Computed values

| formula | symmetry | case | theory | remark | result |
|---|---|---|---|---|---|
| CdZn3Se2Te2 | Cm | +3.6% biaxial strain in the (001) plane | r2SCAN meta-GGA | - | energy relative to the unstrained cell 16.07 meV/atom; mean in-plane stress, positive in tension 2.553 GPa |
| VAu4 | C2/m | - | r2SCAN meta-GGA | - | volume 17.0 Å³ per atom |
| Ti6HfAl | P-6m2 | - | rev-vdW-DF2 | - | volume 17.4 Å³ per atom |
| Hf4FeNi | P4/mmm | - | DFT (PBEsol) | - | bulk modulus 146 GPa |
| AlNb2MoW2 | C2/m | - | PET-MAD-S 1.6 (machine-learned potential) | - | formation energy -0.01 eV per atom |
| AgCd2AlS4 | I-42m | - | r2SCAN meta-GGA | - | computed band gap 1.80 eV |
| Mg4Pb2Se5S | C2/m | - | MACE-MPA-0+D3(BJ) (machine-learned potential) | - | bulk modulus 62 GPa |
| InGa5P6 | P31m | - | GFN1-xTB (tight binding) | - | shear modulus (Hill average) 37.50 GPa; Young's modulus (Hill average) 95.75 GPa; elastic constant C11 125.9 GPa; elastic constant C12 50.10 GPa; elastic constant C13 35.69 GPa; elastic constant C33 148.7 GPa |
| CdMg2OTe2 | C222 | - | PBEsol+D3 | - | density of states within about 0.2 eV of the Fermi level 0.057 states/eV per atom |
| RuPt | I4_1/amd | - | DFT (PBEsol) | - | resistivity at 300 K 9.9 μΩ cm |
| Pb2AlTaO6 | Fm-3m | at 3 GPa | SevenNet-0 (machine-learned potential) | without LO-TO splitting | highest zone-center phonon frequency 834 cm⁻¹ |
| PdNi2Sn4 | R-3m | at 4 GPa | DFT (PBEsol) | without LO-TO splitting | highest zone-center phonon frequency 234 cm⁻¹ |
| Mg2HgZnTe4 | R3m | - | PBE0-1/3 | - | computed smallest direct gap 2.496 eV |
| Ta3Se2 | I4/mmm | - | rVV10 | - | density 11.48 g/cm³; mean distance to the nearest neighbour 2.768 Å; lattice constant a 3.423 Å; mean distance from the Ta site to its first shell of neighbours 2.982 Å |
| A15 V3Ir | - | +3% uniaxial strain along [001], other dimensions held | DFT (PBEsol) | - | lowest optical phonon at the zone centre (negative if imaginary) 128.2 cm⁻¹ |
| Y2ZnAl | P4/mmm | - | optB88-vdW | - | density of states within about 0.2 eV of the Fermi level 0.632 states/eV per atom; mean Fermi velocity 3.308 10⁵ m/s |